At the MACE-MPA-0 (machine-learned potential) level, the B_Si defect in low quartz (silica) (1 of 9 replaced) shows a substitutional energy of 3.65 eV.